Computed values

Q: What does r2SCANh give for Fe2VAl (P4/mmm)?
A: The total magnetic moment per atom is 0.27 Bohr magnetons per atom.

Task: estimate the DFT (r2SCAN) result for K2NiS2 (Immm).
Answer: total magnetic moment per atom 0.00 Bohr magnetons per atom

Q: What does r2SCAN+rVV10 give for AlPoI (Pmn21)?
A: The total magnetic moment per atom is 0.00 Bohr magnetons per atom.

Q: What does DFT (r2SCAN) give for LiBiMgMoO6 (Pnma)?
A: The total magnetic moment per atom is 0.00 Bohr magnetons per atom.

Task: estimate the hybrid DFT (HSE06) result for MgBeTe2 (I-42d).
Answer: total magnetic moment per atom 0.00 Bohr magnetons per atom

Q: What does DFT (r2SCAN) give for Zr4CoNi3Ge4 (P-43m)?
A: The total magnetic moment per atom is 0.08 Bohr magnetons per atom.

Q: What does r2SCAN+rVV10 give for Na3LuY2(P2S6)3 (P-1)?
A: The total magnetic moment per atom is 0.00 Bohr magnetons per atom.

Task: estimate the r2SCAN+rVV10 result for BaTaO2N (Cmcm).
Answer: total magnetic moment per atom 0.00 Bohr magnetons per atom

Task: estimate the DFT (r2SCAN) result for Sc2MoO6 (P42/mnm).
Answer: total magnetic moment per atom 0.00 Bohr magnetons per atom

Q: What does DFT (r2SCAN) give for YTh2 (P6/mmm)?
A: The total magnetic moment per atom is 0.00 Bohr magnetons per atom.

Q: What does r2SCAN+rVV10 give for W4NiSi8P16 (R3m)?
A: The total magnetic moment per atom is 0.00 Bohr magnetons per atom.

Q: What does DFT (r2SCAN) give for Hf8Si5P4S (Cmcm)?
A: The total magnetic moment per atom is 0.00 Bohr magnetons per atom.

Q: What does DFT (r2SCAN) give for BaTi2As2O (P4/mmm)?
A: The total magnetic moment per atom is 0.00 Bohr magnetons per atom.

Task: estimate the r2SCAN+rVV10 result for Na7CuSi8O8N8 (P1).
Answer: total magnetic moment per atom 0.00 Bohr magnetons per atom

Q: What does DFT (r2SCAN) give for CsGaH3 (P-3m1)?
A: The total magnetic moment per atom is 0.00 Bohr magnetons per atom.

Q: What does r2SCAN+rVV10 give for La3Bi5O8I4Br4 (Cmm2)?
A: The total magnetic moment per atom is 0.00 Bohr magnetons per atom.

Q: What does r2SCAN+rVV10 give for B2ONH (C2/m)?
A: The total magnetic moment per atom is 0.00 Bohr magnetons per atom.

Q: What does DFT (r2SCAN) give for Ge5As4 (P21/m)?
A: The total magnetic moment per atom is 0.00 Bohr magnetons per atom.

Q: What does DFT (r2SCAN) give for LuAsO4 (Cmcm)?
A: The total magnetic moment per atom is 0.00 Bohr magnetons per atom.

Task: estimate the DFT (r2SCAN) result for LaPtGe (P63/mmc).
Answer: total magnetic moment per atom 0.00 Bohr magnetons per atom

Q: What does DFT (r2SCAN) give for CuAu7 (I4/mmm)?
A: The total magnetic moment per atom is 0.00 Bohr magnetons per atom.

Q: What does r2SCAN+rVV10 give for KY2InSe4 (P2/m)?
A: The total magnetic moment per atom is 0.00 Bohr magnetons per atom.

Q: What does DFT (r2SCAN) give for BAs3N (P312)?
A: The total magnetic moment per atom is 0.00 Bohr magnetons per atom.

Q: What does DFT (r2SCAN) give for BaZnSi (P-6m2)?
A: The total magnetic moment per atom is 0.00 Bohr magnetons per atom.